DFT results

Q: What does r2SCAN meta-GGA give for tetragonal AgLi5O2S (P4/mmm, No. 123)?
A: The mh* (harmonic average over directions) is 1.157 m_e.

Task: estimate the DFT (PBEsol) result for ZnSn2O5 (Cmcm) (remark: doubtful).
Answer: mh* (harmonic average over directions) 1.190 m_e

Q: What does DFT-LDA give for orthorhombic ISSb (Pnma, No. 62) (under uniaxial strain of +1.5% in the [001] direction) (remark: doubtful)?
A: The mh* (harmonic average over directions) is 0.551 m_e.

Q: What does r2SCAN meta-GGA give for tetragonal LaO4V (I41/amd, No. 141) (remark: doubtful)?
A: The mh* (harmonic average over directions) is 1.566 m_e.

Q: What does DFT (PBEsol) give for Li2ZrMoO6 (R3)?
A: The mh* (harmonic average over directions) is 2.018 m_e.

Task: estimate the DFT (PBE) result for cubic Sb2Se3Y4 (P-43m, No. 215) (keeping the Y4Sb2Te3 lattice).
Answer: mh* (harmonic average over directions) 0.210 m_e

Task: estimate the DFT (PBE) result for rhombohedral Al2S3 (R-3c, No. 167).
Answer: mh* (harmonic average over directions) 0.721 m_e

Q: What does r2SCAN meta-GGA give for monoclinic InN4Sc3 (P21/m, No. 11) (under uniaxial strain of -1.5% in the [100] direction)?
A: The mh* (harmonic average over directions) is 0.537 m_e, the strain energy per atom is 3.093 meV per atom and the stress along the uniaxial loading direction (positive for tension) is -5.375 GPa.

Q: What does DFT (PBEsol) give for rhombohedral ClMg2N (R-3m, No. 166) (remark: doubtful)?
A: The mh* (harmonic average over directions) is 0.643 m_e.

Task: estimate the PBEsol+D3 result for monoclinic GeN8Si2Sn3 (Pm, No. 6) (under uniaxial strain of +2% in the [001] direction) (remark: doubtful).
Answer: mh* (harmonic average over directions) 2.009 m_e

Task: estimate the DFT (PBE) result for rhombohedral Se2Te5Zn7 (R3m, No. 160) (-2.4% biaxial strain parallel to (0001)).
Answer: mh* (harmonic average over directions) 0.211 m_e, strain energy per atom 10.56 meV per atom and half-trace of the in-plane stress tensor (compression negative) -2.545 GPa

Q: What does DFT (PBE) give for monoclinic O5SbTa (P2/m, No. 10) (remark: doubtful)?
A: The mh* (harmonic average over directions) is 2.280 m_e.

Q: What does DFT (PBEsol) give for cubic Al4As3Sb (P-43m, No. 215)?
A: The mh* (harmonic average over directions) is 0.197 m_e.

Task: estimate the r2SCAN meta-GGA result for cubic Lu3Ni4Sb4Y (P-43m, No. 215) (at a pressure of 12 GPa).
Answer: mh* (harmonic average over directions) 0.249 m_e

Q: What does mBJ give for BeZnO2 (I-42d) (remark: doubtful)?
A: The mh* (harmonic average over directions) is 2.056 m_e.

Task: estimate the DFT-LDA result for trigonal Ge2S5SbSc (P3m1, No. 156).
Answer: mh* (harmonic average over directions) 0.408 m_e